Zn2GeSiAs4 [I-4], carriers: electrons; PBEsol, with the gap widened to HSE06's; optical dielectric constant ε_∞ with the gap opened to match HSE06 11.7; static dielectric constant ε_0 with a scissor correction to the HSE06 gap 13.3
MoTe2 [R3m]; PBEsol, with the gap widened to HSE06's; optical dielectric constant ε_∞ with the gap opened to match HSE06 16.6; static dielectric constant ε_0 with a scissor correction to the HSE06 gap 18.0
MgCdSe2 [P-4m2]; PBEsol, with the gap widened to HSE06's; optical dielectric constant ε_∞ with the gap opened to match HSE06 5.1; static dielectric constant ε_0 with a scissor correction to the HSE06 gap 8.1
MgHfN2 [I41/amd]; PBEsol, with the gap widened to HSE06's; optical dielectric constant ε_∞ with the gap opened to match HSE06 7.1; static dielectric constant ε_0 with a scissor correction to the HSE06 gap 45.8
ZnAg2SiTe4 [I-4], carriers: electrons; PBEsol, with the gap widened to HSE06's; optical dielectric constant ε_∞ with the gap opened to match HSE06 8.9; static dielectric constant ε_0 with a scissor correction to the HSE06 gap 10.8
NaAsS2 [P21/c]; PBEsol, with the gap widened to HSE06's; optical dielectric constant ε_∞ with the gap opened to match HSE06 5.6; static dielectric constant ε_0 with a scissor correction to the HSE06 gap 9.2
tetragonal TlInTe2 [I4/mcm]; PBEsol, with the gap widened to HSE06's; optical dielectric constant ε_∞ with the gap opened to match HSE06 11.8; static dielectric constant ε_0 with a scissor correction to the HSE06 gap 40.4
PdSnS [P213]; PBEsol, with the gap widened to HSE06's; optical dielectric constant ε_∞ with the gap opened to match HSE06 28.5; static dielectric constant ε_0 with a scissor correction to the HSE06 gap 40.1
Zn3BeTe4 [I-42m], carriers: both; PBEsol, with the gap widened to HSE06's; optical dielectric constant ε_∞ with the gap opened to match HSE06 7.2; static dielectric constant ε_0 with a scissor correction to the HSE06 gap 9.6
ordered AgIn0.5Al0.5Se2 [I-4]; PBEsol, with the gap widened to HSE06's; optical dielectric constant ε_∞ with the gap opened to match HSE06 6.8; static dielectric constant ε_0 with a scissor correction to the HSE06 gap 9.6
CeBaN2 [P63/mmc]; PBEsol, with the gap widened to HSE06's; optical dielectric constant ε_∞ with the gap opened to match HSE06 8.7; static dielectric constant ε_0 with a scissor correction to the HSE06 gap 86.3
SnCdRb2Te4 [I-42m]; PBEsol, with the gap widened to HSE06's; optical dielectric constant ε_∞ with the gap opened to match HSE06 6.3; static dielectric constant ε_0 with a scissor correction to the HSE06 gap 10.4